the aqueous cleavage of the Ge-O bond of Ge(GeH3)(OH)2-OGeH3 (a cluster model of germanium's native oxide) by water, 3 further explicit waters, in pure water, an alternative to the lowest path found, associative path
functional: LC-ωPBE-D3(BJ)/SMD//B3LYP-D4
remark: this method missed its lab check
Gibbs free energy of activation ΔG‡ at 25 °C for the greatest climb from the reactants or any previously reached minimum: 93.0 kJ/mol

gaseous Mo(iPrCp)H, name: hydrido(isopropylcyclopentadienyl)molybdenum
functional: G0W0@ωB97X-D3(BJ)//ωB97X-D3(BJ)
remark: not checked against measurements; a ground state's spin is unsure
binding energy of occupied level 25 counted down from the HOMO, degenerate levels counted once: 22.6 eV
binding energy of occupied level 26 counted down from the HOMO, degenerate levels counted once: 25.4 eV
binding energy of occupied level 27 counted down from the HOMO, degenerate levels counted once: 27.1 eV

α-cristobalite SiO$_2$(101) with a single-silanol density of 4.9 nm⁻², band of the Si-O stretch of O bonded to Hf and Si (mixed with the Hf-O stretch of O bonded to Hf and Si; one mode per cell) at the reacting site before the step Hf-O-H* + AlMe3 → Hf-O-AlMe2* + CH4 (earlier: HfCl4 binds at O-H and loses Cl as HCl, then H2O replaces the grafted group's Cl with OH, releasing HCl (three times)), cell area 1.6 nm²
functional: DFT (PBEsol)
remark: not checked against measurements
per-cell infrared absorption intensity for light polarized normal to the surface: 210 km/mol

amorphous mixed oxide of indium, gallium and zinc in the atomic proportions 2:3:1, Ga atom (bonded to 4 O; to 5 O without the defect; 2.40 Å from the defect) at an O vacancy holding one H (charge +1; as H on metal; the missing O was bonded to 3 In and 1 Ga; nearest metals In at 2.3 Å, In at 2.4 Å, Ga at 2.4 Å, In at 2.5 Å and Ga at 2.8 Å)
functional: DFT (r2SCAN)
remark: such values missed their lab check; a learned potential made the glass
⁷¹Ga quadrupole coupling C_Q (eQV_zz/h): 12.9 MHz
EFG tensor asymmetry: 0.58